Simulation summary

When Pt2Mo-type VNi2 (+1.6% biaxial strain in the (010) plane, other dimensions held) is calculated with hybrid DFT (HSE06), the density of states within about 0.2 eV of the Fermi level is 0.631 states/eV per atom, the mean Fermi velocity is 4.808 10⁵ m/s, the energy relative to the unstrained cell is 8.308 meV/atom and the mean in-plane stress, positive in tension is 7.265 GPa.
When LaZnSbN in R3m, rhombohedral is calculated with r2SCAN+D3(BJ)-ATM+SOC, the density of states within about 0.2 eV of the Fermi level is 0.383 states/eV per atom and the mean Fermi velocity is 5.125 10⁵ m/s.
We ran HISS+SOC on the Ba-Zn-In compound Ba2ZnIn3 in Cm, monoclinic and found that its density of states within about 0.2 eV of the Fermi level is 0.372 states/eV per atom.
When rock-salt HgS in Fm-3m is calculated with DFT (LDA), the density of states within about 0.2 eV of the Fermi level is 0.443 states/eV per atom and the mean Fermi velocity is 6.105 10⁵ m/s.
We ran DFT (LDA) on Al4Se3S2 in C2/m, monoclinic and found that its density of states within about 0.2 eV of the Fermi level is 0.224 states/eV per atom.
When the Ti-W compound Ti3W in Cmcm, orthorhombic is calculated with DFT (LDA), the density of states within about 0.2 eV of the Fermi level is 1.577 states/eV per atom.
We ran vdW-DF-cx on C2Si3 in Cm, monoclinic (remark: doubtful) and found that its density of states within about 0.2 eV of the Fermi level is 0.220 states/eV per atom.
We ran AM05 on the Mg-Sc-Pd compound Mg2ScPd3 in P4/mmm, tetragonal and found that its density of states within about 0.2 eV of the Fermi level is 0.470 states/eV per atom.